{"compound": "Ge4NiPd4PtRu2", "space_group": "I-42m", "method": "r2SCAN+rVV10", "remark": "doubtful: the cell and its end members may not have kept one structure", "energy of mixing ΔE_mix (reference states: RuPd2NiGe2 and RuPd2PtGe2, both in space group P-4m2) [meV/atom]": 9.248}